Simulation summary

Compound & System & Method & Remark & Result \\
\hline
amorphous SiO2 with 4.1 OH per nm² & TiCl4 adsorbed on a full inhibitor layer of acetic acid (bound by AcOH + OH* → C2H3O2* + H2O; 3.4 per nm²), less one molecule per cell,, 1.45 nm² cell, gas at 10 Pa & transition-state theory on optB88-vdW//r²SCAN+rVV10 & not checked against measurements; one patch of a glass that a learned potential made; the slab has a lower form; with estimated vibrations & log10 of the equilibrium fractional coverage of the molecular (non-dissociated) precursor state at 250 °C, ignoring its reactions -4.4 \\
clean Ru(0001) surface & tetrakis(dimethylamido)hafnium adsorbed on a full inhibitor layer of methanesulfonic acid (bound by MeSO3H → CH3SO3* + ½ H2; 5.7 per nm²), less one molecule per cell,, 1.57 nm² cell, gas at 10 Pa & transition-state theory on optB88-vdW//r²SCAN+rVV10 & not checked against measurements; the inhibitors move aside, over an unknown barrier; with estimated vibrations & log10 of the equilibrium fractional coverage of the molecular (non-dissociated) precursor state at 250 °C, ignoring its reactions -3.6 \\
clean W(110) surface & diethyl disulfide adsorbed, 1.13 nm² cell, gas at 10 Pa & transition-state theory on rev-vdW-DF2//r²SCAN+rVV10 & this method missed its lab check on desorption; a lower, reacted state exists & log10 of the equilibrium fractional coverage of the molecular (non-dissociated) precursor state at 250 °C, ignoring its reactions 0.0 \\
amorphous Al2O3 with 7.2 OH per nm² & MoO2Cl2 adsorbed on a full inhibitor layer of CF3COOH (bound by CF3COOH + OH* → C2O2F3* + H2O; 3.6 per nm²), 1.11 nm² cell, gas at 10 Pa & transition-state theory on rev-vdW-DF2//r²SCAN+rVV10 & not checked against measurements; one patch of a glass that a learned potential made; the slab has a lower form; with estimated vibrations & log10 of the equilibrium fractional coverage of the molecular (non-dissociated) precursor state at 400 °C, ignoring its reactions -10.0 \\
amorphous Si3N4 with 4.3 NH2 and 4.3 NH per nm² & tetrakis(dimethylamido)hafnium adsorbed on a full inhibitor layer of 1,2,4-triazole (bound by triazole + NH2* → C2H2N3* + NH3; 3.4 per nm²), less one molecule per cell,, 1.16 nm² cell, gas at 10 Pa & transition-state theory on rev-vdW-DF2//r²SCAN+rVV10 & not checked against measurements; one patch of a glass that a learned potential made; the slab has a lower form; with estimated vibrations & log10 of the equilibrium fractional coverage of the molecular (non-dissociated) precursor state at 250 °C, ignoring its reactions -8.8 \\
clean Cu(111) surface & C6H6 adsorbed, 0.88 nm² cell, gas at 10 Pa & transition-state theory on r²SCAN+rVV10 & - & log10 of the equilibrium fractional coverage of the molecular (non-dissociated) precursor state at 250 °C, ignoring its reactions -3.7 \\
bare TiN(100) slab & tricarbonyl(trimethylenemethane)ruthenium adsorbed on a full inhibitor layer of ethanol (bound by EtOH → C2H5O* + ½ H2; 6.7 per nm²), less one molecule per cell,, 1.78 nm² cell, gas at 10 Pa & transition-state theory on rev-vdW-DF2//r²SCAN+rVV10 & not checked against measurements; with estimated vibrations & log10 of the equilibrium fractional coverage of the molecular (non-dissociated) precursor state at 250 °C, ignoring its reactions -9.7 \\
amorphous HfO2 with 6.7 OH per nm² & trimethoxy(propyl)silane adsorbed, 1.19 nm² cell, gas at 10 Pa & transition-state theory on ωB97M-V//r²SCAN+rVV10 & not checked against measurements; one patch of a glass that a learned potential made & log10 of the equilibrium fractional coverage of the molecular (non-dissociated) precursor state at 250 °C, ignoring its reactions -1.5 \\